DFT results

1. Sr$_3$Hf$_2$SnO$_9$ [P$\bar{3}$m1, no. 164]: DFT-PBEsol density 7.173 g/cm³, mean distance to the nearest neighbour 2.210 Å, lattice constant a 5.775 Å, lattice constant c 7.073 Å, mean distance from the Sn site to its 6 nearest neighbours 2.039 Å
2. C40 TaSi2 [P6222]: DFT-PBEsol density 9.178 g/cm³, mean distance to the nearest neighbour 2.565 Å, lattice constant a 4.763 Å, lattice constant c 6.550 Å, mean distance from the Si site to its 10 nearest neighbours 2.680 Å; vs lab value: density 9.1 g/cm³ (ceramic, 298 K), a = 4.78, c = 6.56 Å (C40)
3. HgZnTe$_2$ [R3m, no. 160]: DFT-PBEsol density 6.977 g/cm³, mean distance to the nearest neighbour 2.675 Å, lattice constant a 4.438 Å, lattice constant c 21.82 Å, shortest distance from Hg to another atom 2.782 Å
4. BNbC$_2$ [P3m1, no. 156]: DFT-r2SCAN density 5.135 g/cm³, mean distance to the nearest neighbour 1.849 Å, lattice constant a 3.046 Å, lattice constant c 10.28 Å, mean distance from the Nb site to its 4 nearest neighbours 2.038 Å
5. K$_2$SnCl$_6$ (potassium hexachlorostannate) [Fm$\bar{3}$m, no. 225]: DFT (LDA) density 3.025 g/cm³, mean distance to the nearest neighbour 2.642 Å, lattice constant a 9.653 Å, mean distance from the Sn site to its 6 nearest neighbours 2.421 Å; vs lab value: density 2.71 g/cm³ (cubic), a = 9.99 Å (K2PtCl6 type (J1_1))
6. antiperovskite Na$_3$OCl, under biaxial strain of +1% in the (001) plane: DFT (LDA) density 2.331 g/cm³, mean distance to the nearest neighbour 2.382 Å, shortest distance from Cl to its first shell of neighbours 3.112 Å, longest distance from Cl to its first shell of neighbours 3.133 Å, strain normal to the (001) plane -0.356 %
7. In$_4$P$_3$N [P$\bar{4}$3m, no. 215]: DFT-PBE density 4.992 g/cm³, mean distance to the nearest neighbour 2.381 Å, lattice constant a 5.732 Å, mean distance from the In site to its first shell of neighbours 2.275 Å
8. tetragonal MgCuO₂ [I4₁/amd]: DFT-r2SCAN density 5.239 g/cm³, mean distance to the nearest neighbour 2.014 Å, lattice constant a 4.013 Å, lattice constant c 9.433 Å, shortest distance from Cu to another atom 2.014 Å
9. SrVPb2 [I4/mmm]: DFT-PBEsol density 8.215 g/cm³, mean distance to the nearest neighbour 2.981 Å, lattice constant a 4.362 Å, lattice constant c 23.50 Å, mean distance from the Pb site to its first shell of neighbours 3.146 Å
10. Sn2Ge2S7Se [P3m1]: PBE+D3(BJ) density 4.467 g/cm³, mean distance to the nearest neighbour 2.518 Å, lattice constant a 3.562 Å, lattice constant c 23.21 Å, mean distance from the Ge site to its 6 nearest neighbours 2.463 Å
11. Mg$_2$Tl$_3$As$_3$ [P4mm, no. 99]: DFT-PBEsol density 8.035 g/cm³, mean distance to the nearest neighbour 2.898 Å, lattice constant a 5.074 Å, lattice constant c 7.116 Å, mean distance from the Tl site to its 12 nearest neighbours 3.332 Å
12. Mg4ScNbO8 [I-4]: DFT-PBE density 3.126 g/cm³, mean distance to the nearest neighbour 1.912 Å, lattice constant a 7.345 Å, lattice constant c 7.150 Å, mean distance from the Sc site to its 4 nearest neighbours 1.982 Å
13. Sn$_2$C$_3$Si$_3$ [Pm, no. 6]: DFT-r2SCAN density 4.367 g/cm³, mean distance to the nearest neighbour 1.933 Å, lattice constant a 6.739 Å, lattice constant b 2.700 Å, lattice constant c 7.510 Å, β of the conventional cell 95.46 °
14. trigonal selenium [P3$_2$21, no. 154]: DFT-PBE density 4.531 g/cm³, mean distance to the nearest neighbour 2.407 Å, lattice constant c 5.056 Å, mean distance from the Se site to its 2 nearest neighbours 2.407 Å; vs lab value: density 4.8 g/cm³ (hexagonal, 300 K), a = 4.36, c = 4.95 Å (gray (hexagonal))
15. RhNi [R-3m]: DFT-PBEsol density 10.97 g/cm³, mean distance to the nearest neighbour 2.564 Å, lattice constant a 2.609 Å, lattice constant c 12.45 Å, mean distance from the Rh site to its 12 nearest neighbours 2.586 Å
16. InGaO$_2$ [P$\bar{6}$m2, no. 187]: PBE+D3(BJ) density 5.909 g/cm³, mean distance to the nearest neighbour 2.045 Å, lattice constant a 3.280 Å, lattice constant c 13.06 Å, mean distance from the O site to its 3 nearest neighbours 2.045 Å